First-principles data

At the r2SCAN+rVV10 level, Cd-doped antipolar orthorhombic Pbca Hf₀.₅Zr₀.₅O₂ with 9.38% Cd on the cation sites and 4.69% charge-compensating O vacancies on the O sites (cell and ions relaxed to zero stress, single Zr₁₅Hf₁₄Cd₃O₆₁ SQS cell) shows an effective coordination number of cadmium of 5.8, an average length of bonds to Cd of 2.293 angstrom, an effective coordination number of hafnium of 6.6, an average length of bonds to Hf of 2.122 angstrom, an effective coordination number of zirconium of 6.6 and an average length of bonds to Zr of 2.146 angstrom. At the r2SCAN+rVV10 level, O-deficient, Cd-doped monoclinic ZrO₂ (P21/c), 9.38% of cation sites holding Cd and 4.69% of O sites empty for charge neutrality (cell and ions relaxed to zero stress, single Zr₂₉Cd₃O₆₁ SQS cell) shows an effective coordination number of cadmium of 5.6, an average length of bonds to Cd of 2.270 angstrom, an effective coordination number of zirconium of 6.4, an average length of bonds to Zr of 2.132 angstrom, an effective coordination number of oxygen of 3.4 and an average length of bonds to O of 2.140 angstrom.